Compound & Case & Method & Remark & Result \\
\hline
oxygen-vacancy–sulfur complex near the interface of an amorphous Al$_{2}$O$_{3}$ film on amorphous In$_{3}$GaZn$_{2}$O$_{8}$ & at a depth of 0.4 Å in amorphous Al$_{2}$O$_{3}$ from interface 1 & HSE06 & one site in one model; a metastable level; this method missed its lab check & thermodynamic transition level ε(+3/+2) relative to the valence band maximum of amorphous In$_{3}$GaZn$_{2}$O$_{8}$ 0.89 eV; thermodynamic transition level ε(+2/+1) relative to the valence band maximum of amorphous In$_{3}$GaZn$_{2}$O$_{8}$ 2.15 eV; thermodynamic transition level ε(+1/0) relative to the valence band maximum of amorphous In$_{3}$GaZn$_{2}$O$_{8}$ 1.32 eV \\
interstitial O near the interface of amorphous HfO2 on amorphous In3GaZn2O8 & 5.8 Å into the amorphous In3GaZn2O8 from interface 2, bonded to 1 O at charge +2, bonded to 1 Ga + 2 In + 1 Zn at charge -2 & TASK & one site in one model; the glass itself may hold the carrier; includes a wider rearrangement of the stack; the defect moves or rebonds away from this site; not converged with the cell's size; the same calculation in HSE06 missed its lab check & thermodynamic transition level ε(+2/0) relative to the valence band maximum of amorphous In$_{3}$GaZn$_{2}$O$_{8}$ 0.15 eV \\